| compound | space group | theory | result |
|---|---|---|---|
| Ag3Mg3Sc4 | #65 | r²SCAN | average volume per atom 20.8 A^3/atom |
| Zn5Fe7Ti6 | #194 | r2SCAN+DMFT at 600 K with a fixed double counting, paramagnetic | DMFT spectral gap in the paramagnetic state 0.0 eV; maximum DMFT instantaneous local moment √⟨m_z²⟩ 1.93 Bohr magnetons; DMFT long-time local moment along one axis in the paramagnetic state, maximum over sites 0.74 Bohr magnetons |